With r2SCAN+rVV10, we obtain for the ligand transfer F* + B(CH3)3 → CH3* + BF(CH3)2, which hands CH3 to a top Al atom (originally bonded to 5 F) on α-AlF3 (11-20) (in-plane supercell area: 1.39 nm2) a length of the new C-Al bond in the product of 1.93 Å.